formula	symmetry	case	functional	result
half-Heusler IrMnSb	-	+2.25% (111) biaxial strain, out-of-plane dimension fixed	MACE-MPA-0 (machine-learned potential)	E(ε) − E(0) 16.65 meV per atom; mean biaxial stress (tension positive) 5.881 GPa
monoclinic C1 N4 Zr5	#12	(100) in-plane biaxial strain of +1%	MACE-MPA-0 (machine-learned potential)	mean atomic volume 13 A^3/atom
cubic Li$_2$LaAl intermetallic	#225	-	DFT (PBE)	Poisson's ratio (Voigt–Reuss–Hill average) 0.242; longitudinal sound speed in the polycrystalline material 4.597 km/s; transverse sound velocity v$_t$ of the polycrystalline aggregate 2.681 km/s; θ$_D$ from the mean sound velocity 319.5 K
C3 Ge2 Pb1	-	atomically thin sheet, biaxial strain ε$_∥$ = +4.8%	DFT (PBE)	computed energy gap 0.0 eV